First-principles data

[r2SCAN+rVV10] Ag(111) on WO3(001) (monoclinic tungsten trioxide structure): film–substrate separation = 1.90 angstrom
[r2SCAN with hybrid band edges] amorphous Hf1O1.22N0.52 on Si3Ge (remark: a learned potential made the glass; this method failed its lab check): electron injection barrier = 1.477 eV, hole injection barrier = 1.916 eV
[DFT-r2SCAN] ZrIr3 on top of Ge(001): specific interfacial energy = 0.35 J/m^2
[r2SCAN with HSE06 band edges] ZrSi on Si(001), with segregated Sb (remark: this method failed its lab check): Schottky barrier Φn = 0.30 eV, Schottky barrier Φp = 0.82 eV
[r2SCAN+rVV10 with HSE06 band edges] rock-salt NiO(100) covered by cubic PbS(100): valence band offset (PbS relative to NiO) = 0.96 eV
[dielectric-dependent PBE0] a-B0.6Tm0.4O1.5/4H-SiC interface (remark: a learned potential made the glass; 4f levels left out): calculated insulator band gap = 7.629 eV
[r2SCAN with HSE06 band edges] Y2In on top of GaN(000-1) (remark: this method failed its lab check): Schottky barrier Φn = -0.04 eV, Schottky barrier Φp = 3.19 eV
[DFT-r2SCAN] WSi2 on top of In2AsP(001): specific interfacial energy = 1.81 J/m^2
[r2SCAN+rVV10 with HSE06 band edges] Ni(111) on Si2N2O(110): Schottky barrier Φn = 4.23 eV
[r2SCAN+rVV10 with HSE06 band edges] Fd-3m Si(100) on Ima2 Ba2In2O5(100): valence band offset (Si relative to Ba2In2O5) = 1.39 eV, conduction band offset (Si relative to Ba2In2O5) = 0.32 eV
[r2SCAN+rVV10] Cd(0001) on Ta2B(101) (CuAl2 structure): ideal work of separation (W_sep) = 2.53 J/m^2, adhesion work (no more than twice the surface energy of the metal) = 0.92 J/m^2, equilibrium contact angle = 0 °, film–substrate separation = 2.10 angstrom
[DFT-r2SCAN] a-Sm0.7Sr0.3O1.35/4H-SiC interface (remark: a learned potential made the glass): gate insulator density ρ_ins = 6.041 g/cm3, high-frequency dielectric constant of the insulator = 3.680
[r2SCAN+rVV10] film of cubic PbSe(111) on rhombohedral Fe2O3(0001): separation work = 0.88 J/m^2, shortest interatomic distance across the interface = 2.41 angstrom, interface dipole Δ = 0.67 eV
[r2SCAN+rVV10] film of cubic Rb2PtCl6(110) on cubic GaP(110): separation work = 0.42 J/m^2, shortest interatomic distance across the interface = 2.08 angstrom, interface dipole Δ = 1.10 eV
[a dielectric-dependent hybrid with spin–orbit coupling] BiScO3–KNbO3 heterointerface (substrate: KTaO3(001)): valence band offset (BiScO3 relative to KNbO3) = 0.644 eV, calculated Eg(BiScO3) = 3.525 eV, calculated Eg(KNbO3) = 2.902 eV
[DFT-r2SCAN] Ca on top of CdTe(110): specific interfacial energy = -4.04 J/m^2
[r2SCAN+rVV10 with HSE06 band edges] cubic ZnS(110) covered by cubic ZrN(100) (remark: this method failed a lab check: a barrier's change between two metals on one substrate): Schottky barrier Φn = 0.64 eV, Schottky barrier Φp = 2.76 eV
[r2SCAN with HSE06 band edges] NbSb/a-HfO2 interface (remark: a learned potential made the glass; doubtful): Schottky barrier Φp = 3.561 eV
[r2SCAN+rVV10 with HSE06 band edges] h-YInO3(10-10) covered by zircon-type ZrSiO4(100): valence band offset (ZrSiO4 relative to YInO3) = -0.99 eV, conduction band offset (ZrSiO4 relative to YInO3) = 1.93 eV
[r2SCAN+rVV10] NiAl(110) on Y2Si2O7(111) (thortveitite structure) (remark: this method failed its lab check): ideal work of separation (W_sep) = 1.07 J/m^2, adhesion work (no more than twice the surface energy of the metal) = 1.07 J/m^2, equilibrium contact angle = 118 °
[DFT-r2SCAN] interfacial arsenic impurity on silicon lattice sites, Pt2Si(001) on Si(001), 1.69×10¹⁴ per cm² (remark: the Fermi level reaches a band edge; an idealized interface; this method failed its lab check): n-type SBH = -0.01 eV, p-type Schottky barrier height = 0.79 eV
[r2SCAN+rVV10] CuPd(110) on TaN(001) (rock salt structure): equilibrium contact angle = 61 °, film–substrate separation = 2.13 angstrom
[r2SCAN with HSE06 band edges] Sc3Si5 on top of AlGaAs2(001) (remark: this method failed a lab check: a barrier's change between two contacts on one III–V crystal; this method failed a lab check: a barrier's change between two nitrides or other such compounds on Si or Ge): Schottky barrier Φn = 0.82 eV, Schottky barrier Φp = 0.92 eV
[r2SCAN+rVV10 with dielectric-dependent hybrid r2SCAN band edges] zinc-blende AlSb(100) covered by cubic InAs(100), coincidence cell 2: valence band offset (InAs relative to AlSb) = -0.12 eV; vs measured: the interface of InAs with AlSb: valence band offset = 0.11 eV (AlSb's edge is the higher, 300 K)
[r2SCAN+rVV10] film of CsCl-type LiTl(100) on hexagonal ZnO(11-20): shortest interatomic distance across the interface = 1.80 angstrom, interface dipole Δ = -1.50 eV
[r2SCAN+rVV10 with HSE06 band edges] hexagonal AgCoO2(0001) covered by hcp Os(0001) (remark: this method failed a lab check: a barrier's change between two metals on one substrate): Schottky barrier Φn = 1.48 eV, Schottky barrier Φp = 1.32 eV
[r2SCAN with hybrid band edges] a-Al0.5Dy0.5O1.09N0.27/4H-SiC interface (remark: a learned potential made the glass; 4f levels left out): hole injection barrier = 1.508 eV
[a dielectric-dependent hybrid with spin–orbit coupling] KTa0.25Nb0.75O3–PbHfO3 heterointerface (substrate: PbHfO3(001)): valence band offset (KTa0.25Nb0.75O3 relative to PbHfO3) = -0.425 eV, calculated Eg(KTa0.25Nb0.75O3) = 2.790 eV, calculated Eg(PbHfO3) = 3.484 eV
[r2SCAN with hybrid band edges] a-Hf0.6Ti0.4O2/GaN interface (remark: a learned potential made the glass; this method failed a lab check: barrier for electrons): electron injection barrier = 1.258 eV
[HSE06 with spin–orbit coupling] ZnO/Mg0.125Cd0.0625Zn0.8125O on ZnO(0001) (remark: this method failed a lab check: barrier for holes): valence band offset (ZnO relative to Mg0.125Cd0.0625Zn0.8125O) = 0.062 eV
[r2SCAN+rVV10] film of SiC(110) [F-43m] on cubic CaS(100): separation work = 0.69 J/m^2, shortest interatomic distance across the interface = 2.31 angstrom, interface dipole Δ = 1.67 eV
[r2SCAN with hybrid band edges] amorphous Si0.5Ti0.5O1.22N0.52 on 4H-SiC (remark: a learned potential made the glass): hole injection barrier = 1.274 eV